Formula; Case; Method; Remark; Result
CCHCHCCCO adsorbed on Mo(111); -; r²SCAN+rVV10//rev-vdW-DF2; the same calculation in rev-vdW-DF2 missed its lab check; energy of formation from CH4(g), H2O(g) and H2(g) 5.93 eV
Cl on O's site in amorphous InGaZnO4; at an O site originally bonded to Ga at 1.92 Å, Zn at 1.94 Å, Zn at 1.99 Å, Zn at 2.06 Å, Fermi level at the conduction band minimum, against ½Cl2 and ½O2; r2SCAN; "a learned potential made the glass; not checked against measurements; one site in one model; in a larger cell the conduction band may take its electrons"; E_f (q = -1) 4.04 eV
Cl_O in amorphous In-Ga oxide (In:Ga = 3:1); at an O site originally bonded to Ga at 1.81 Å, Ga at 1.99 Å, In at 2.10 Å, Fermi level at the conduction band minimum, against ½Cl2 and ½O2; HSE06 (relaxed in HSE06); "a learned potential made the glass; not checked against measurements; one site in one model"; E_f (q = +1) 2.27 eV
AlH(Me-amd) on CoAl(110) terminated by both Al and Co; Me-amd: N,N'-dimethylacetamidinate; r²SCAN+rVV10//rev-vdW-DF2; "the same calculation in rev-vdW-DF2 missed its lab check; the slab's lower magnetic state isn't used"; E_f (vs. Al(s), CH4(g), NH3(g), H2(g)) 1.28 eV
SiHI/RuSi(110) (CsCl-type, Ru/Si-terminated); -; r²SCAN+rVV10//rev-vdW-DF2; the same calculation in rev-vdW-DF2 missed its lab check; energy of formation from SiH4(g), HI(g) and H2(g) -1.87 eV
O-site N dopant in amorphous InGaZnO (In/Ga/Zn = 5/1/3); at an O site originally bonded to In at 2.07 Å, Zn at 2.15 Å, In at 2.23 Å, In at 2.34 Å, Fermi level at the conduction band minimum, against ½N2 and ½O2; DD-PBE0; "a learned potential made the glass; not checked against measurements, and a related check on crystals missed; one site in one model; may include the glass's own relaxation"; "E_f (q = +1) 5.51 eV; E_f (q = -1) 4.04 eV"
interstitial F in amorphous In-Ga-Zn oxide (In:Ga:Zn = 2:1:3); mean over sites, Fermi level at the conduction band minimum, against ½F2; DD-PBE0; "a learned potential made the glass; not checked against measurements"; E_f (q = -1) -3.31 eV
oxygen vacancy (V_O) close to the interface between amorphous SiO2 and amorphous InGaZnO4; 0.7 Å into the amorphous InGaZnO4 from interface 2, at a site bonded to 1 In + 1 Si + 1 Zn, Fermi level at the VBM of amorphous InGaZnO4, against O2 molecules; HSE06; "one site in one model; a lower structure may be missing; not checked against measurements"; E_f (q = +2) -1.54 eV
Ti(HN(CH3)2)N adsorbed on N/Ti-terminated TiN(100); -; rev-vdW-DF2; this method missed its lab check; E_f (vs. Ti(s), CH4(g), NH3(g), H2(g)) 1.57 eV
F_O in amorphous In-Ga oxide (In:Ga = 1:1); at an O site originally bonded to Ga at 1.84 Å, Ga at 1.86 Å, In at 2.08 Å, Fermi level at the conduction band minimum, against ½F2 and ½O2; HISS; "a learned potential made the glass; not checked against measurements; one site in one model; includes a lasting rearrangement of the glass"; E_f (q = -1) 1.42 eV
SiI3 adsorbed on the Co/Si-terminated CoSi(100) surface; -; optB88-vdW//rev-vdW-DF2; "the same calculation in rev-vdW-DF2 missed its lab check; some starts fell apart, so it may be short-lived"; energy of formation from HI(g), SiH4(g) and H2(g) -4.70 eV
Cl on O's site in amorphous In-Ga-Zn oxide (In:Ga:Zn = 2:2:1); at an O site originally bonded to In at 2.04 Å, In at 2.06 Å, In at 2.07 Å, Fermi level at the conduction band minimum, against ½Cl2 and ½O2; HSE06 (relaxed in HSE06); "a learned potential made the glass; not checked against measurements; one site in one model"; "E_f (q = +1) 2.70 eV; E_f (q = -1) 4.05 eV"
one added water molecule (whole or as two hydroxyls) in amorphous In-Ga oxide (In:Ga = 2:1); at a site beside a void where it rests at charge 0 as a whole molecule, with O bonded to In at 2.39 Å, Fermi level at the conduction band minimum, against water vapour; HSE06; "a learned potential made the glass; not checked against measurements, and a related check on crystals missed; without dispersion; one site in one model"; E_f (q = 0) -0.37 eV
an interstitial O2 molecule in amorphous In-Ga-Zn oxide (In:Ga:Zn = 1:3:2); at a site beside a void where it rests at charge 0 as a triplet O2 molecule, with O bonded to no metal, and O bonded to no metal, Fermi level at the conduction band minimum, against O2 gas; HSE06; "a learned potential made the glass; not checked against measurements, and a related check on crystals missed; without dispersion; one site in one model"; "E_f (q = 0) 1.08 eV; E_f (q = -1) -0.17 eV; E_f (q = -2) -0.54 eV"
SiFN(CH3)2 on Si-terminated tetragonal MoSi2(112); -; optB88-vdW//rev-vdW-DF2; "the same calculation in rev-vdW-DF2 missed its lab check; the surface itself rearranges"; formation energy referenced to gas-phase CH4, NH3, SiH4, HF and H2 -0.88 eV
F_O in amorphous In-Zn oxide (In:Zn = 1:1); at an O site originally bonded to Zn at 1.93 Å, Zn at 1.95 Å, In at 2.05 Å, Zn at 2.18 Å, Fermi level at the conduction band minimum, against ½F2 and ½O2; r2SCAN; "a learned potential made the glass; not checked against measurements; one site in one model; in a larger cell the conduction band may take its electrons; includes a lasting rearrangement of the glass"; E_f (q = -1) 3.58 eV
Al(CH3)Cl on Al-terminated θ-CuAl2(001); -; optB88-vdW//rev-vdW-DF2; the same calculation in rev-vdW-DF2 missed its lab check; E_f (vs. Al(s), CH4(g), HCl(g), H2(g)) -1.72 eV
Al(CH3)3F/Rh(111); -; optB88-vdW//rev-vdW-DF2; "the same calculation in rev-vdW-DF2 missed its lab check; a bond is so stretched that an adsorbate may be little more than its pieces; a pose with a barely broken bond is lower; some starts fell apart, so it may be short-lived"; E_f (vs. Al(s), CH4(g), HF(g), H2(g)) -0.59 eV
c-C(CCH2)CCCHCH on NiSi(111) with mixed Ni/Si termination; -; rev-vdW-DF2; this method missed its lab check; E_form using CH4 gas and H2 gas as references 7.77 eV
N_O in amorphous Ga-Zn oxide (Ga:Zn = 5:1); at an O site originally bonded to Ga at 1.85 Å, Ga at 1.85 Å, Ga at 1.89 Å, Fermi level at the conduction band minimum, against ½N2 and ½O2; r2SCAN; "a learned potential made the glass; not checked against measurements, and a related check on crystals missed; one site in one model"; "E_f (q = +1) 5.28 eV; E_f (q = -1) 3.22 eV"
F_O in amorphous In-Ga oxide (In:Ga = 1:5); at an O site originally bonded to Ga at 1.89 Å, Ga at 1.93 Å, Ga at 2.06 Å, Ga at 2.28 Å, Fermi level at the conduction band minimum, against ½F2 and ½O2; r2SCAN; "a learned potential made the glass; not checked against measurements; one site in one model; includes a lasting rearrangement of the glass"; E_f (q = +1) -1.19 eV
interstitial F in a non-crystalline In-Ga-Zn mixed oxide (In:Ga:Zn = 1:1:2 by moles of metal); at a site where it rests at charge -1 as a fluoride ion, with F bonded to Zn at 2.19 Å, In at 2.24 Å, In at 2.24 Å, Fermi level at the conduction band minimum, against ½F2; HSE06; "a learned potential made the glass; not checked against measurements; one site in one model"; E_f (q = -1) -3.14 eV
CH3NC/Cu(111); -; optB88-vdW//rev-vdW-DF2; the same calculation in rev-vdW-DF2 missed its lab check; energy of formation from CH4(g), NH3(g) and H2(g) 3.12 eV
O vacancy near the interface of m-HfO2(001) on a-SiO2; 3.4 Å into the amorphous SiO2 from interface 1, at a site bonded to 2 Si, Fermi level at the VBM of monoclinic HfO2, against O2 molecules; HISS; "one site in one model; not checked against measurements"; "E_f (q = +2) 0.64 eV; E_f (q = +1) 3.85 eV; E_f (q = 0) 6.60 eV; E_f (q = -1) 13.30 eV; E_f (q = -2) 19.83 eV"